DFT results

We ran PBE on Y5CuPb3 in P6_3/mcm and found that its magnetic moment per atom is 0.00 μB/atom.
We ran r2SCAN+rVV10 on CuGeI3 in P-3m1 and found that its magnetic moment per atom is 0.00 μB/atom.
When cubic perovskite SrHfS3 is calculated with r2SCAN, the magnetic moment per atom is 0.00 μB/atom.
We ran PBEsol on Mn3InC in Pm-3m and found that its magnetic moment per atom is 0.85 μB/atom.
When MgAu3 in P6_3/mmc is calculated with r2SCAN, the magnetic moment per atom is 0.00 μB/atom.
We ran r2SCAN on HfTa2C3 in Immm and found that its magnetic moment per atom is 0.00 μB/atom.
We ran r2SCAN+rVV10 on Tl2ZrBr6 in P4/mnc and found that its magnetic moment per atom is 0.00 μB/atom.
When DyNiOsSi2 in I-4m2 is calculated with r2SCAN (remark: 4f moments left out), the magnetic moment per atom is 0.00 μB/atom.
We ran HSE06 on Zn3Be2Te4Se in C2 and found that its magnetic moment per atom is 0.00 μB/atom.
When Li2TeO4 in C2/c is calculated with r2SCAN, the magnetic moment per atom is 0.00 μB/atom.
When Na3LiMo2O8 in R-3m is calculated with r2SCAN, the magnetic moment per atom is 0.00 μB/atom.
We ran r2SCAN on zinc-blende GaP in F-43m and found that its magnetic moment per atom is 0.00 μB/atom.
We ran r2SCAN on chalcopyrite CuGaS2 and found that its magnetic moment per atom is 0.00 μB/atom.
When SrZnOS in P63mc is calculated with r2SCAN, the magnetic moment per atom is 0.00 μB/atom.
We ran r2SCAN+rVV10 on YAlO3 in Imma and found that its magnetic moment per atom is 0.00 μB/atom.
We ran r2SCAN+rVV10 on Cs3OCl in Pnma and found that its magnetic moment per atom is 0.00 μB/atom.
When SrNi4In in F-43m is calculated with PBE, the magnetic moment per atom is 0.00 μB/atom.
When BaPdSi3 in I4mm is calculated with PBE, the magnetic moment per atom is 0.00 μB/atom.
When orthorhombic KNbO3 is calculated with r2SCAN+rVV10, the magnetic moment per atom is 0.00 μB/atom.
When PrThAl4 in P6/mmm is calculated with r2SCAN (remark: 4f moments left out), the magnetic moment per atom is 0.00 μB/atom.
When UAl4 in I4/mmm is calculated with r2SCAN, the magnetic moment per atom is 0.00 μB/atom.
When KCu4AsS4 in P21 is calculated with r2SCAN, the magnetic moment per atom is 0.00 μB/atom.
We ran r2SCAN on HoIrSi in Pnma (remark: 4f moments left out) and found that its magnetic moment per atom is 0.00 μB/atom.
When AlB4O6N in P6_3mc is calculated with r2SCAN, the magnetic moment per atom is 0.00 μB/atom.